DFT results

formula & symmetry & system & method & D(E) averaged from about 0.4 eV below to about 0.4 eV above E_F [states/eV per atom] \\
\hline
orthorhombic In2Ir2PdTi3Zn & Amm2 & - & PBEsol & 0.640 \\
monoclinic Al3As5Ga3N & Pm & neutral Ga monovacancy (V_Ga) (site 3 of 3), 24-atom supercell & LDA & 0.330 \\
monoclinic Cu11Ga3 & Pm & - & r²SCAN & 0.286 \\
tetragonal ordered RuGe0.125Si0.875 & P4/mmm & neutral Si monovacancy (V_Si) (site 3 of 5), 32-atom supercell & PBEsol & 0.297 \\
rhombohedral BiS15Ta8 & R3m & - & HSE12s & 0.411 \\
AlC2Zr3 MAX phase & P6_3/mmc & Bi on the Zr site (Bi_Zr) (6-fold site), substitution level 1/18 & PBEsol & 0.354 \\
In5GaN4Sb2 & Cm & As substituting for N (site 3 of 4), 8.33% As & r2SCAN+SOC & 0.123 \\
rhombohedral La3Rh2 & R-3 & neutral La monovacancy (V_La) (14-fold site), 30-atom supercell & r²SCAN & 0.706 \\